Computed values

| Formula | Symmetry | System | Theory | Result |
|---|---|---|---|---|
| La4O | Pm-3m | -1.6% biaxial strain in the (110) plane | WC | mean density of states in a window of roughly ±0.2 eV centred on E_F 1.086 states/eV per atom |
| NaCaLaF6 | No. 143 | -3% biaxial strain in the (0001) plane, other dimensions held | PBEsol | lowest zone-center optical phonon frequency (negative if imaginary) 94.24 cm⁻¹; direction-averaged optical dielectric constant 2.555; zero-frequency electronic refractive index (directional average) 1.599; birefringence Δn (n_e − n_o) 0.030 |